First-principles data

HCdOF(100) surface (Pmn2₁), 12.1 Å thick
functional: HSE12s
electron affinity χ: 3.45 eV

ordered Hg₀.₅Zn₀.₅Se(100) surface (Pna2₁), 14.3 Å thick
functional: r²SCAN
electron affinity χ: 4.68 eV

In₂HfSe₃ (P2₁/m), free-standing 2D crystal, 1-layer-thick film
functional: N12
electron affinity χ: 3.33 eV

Ca₂NCl(112̄0) surface (P6₃/mmc), 3.6 Å thick
functional: HISS
electron affinity χ: 1.38 eV

K3BAs2 (C2/c), (110) surface, 6.3 Å film
functional: HISS
electron affinity χ: 1.51 eV

AgAuCl₄ (C2/c), free-standing 2D crystal, 1-layer-thick film
functional: r²SCAN+D3(BJ)
electron affinity χ: 5.90 eV

CaV₃O₈(110) surface (C2/m), 4.7 Å thick
functional: r²SCAN
electron affinity χ: 5.53 eV

GaB₃N₃P(112̄0) surface (P3m1), 5.8 Å thick
functional: r²SCAN
electron affinity χ: 3.75 eV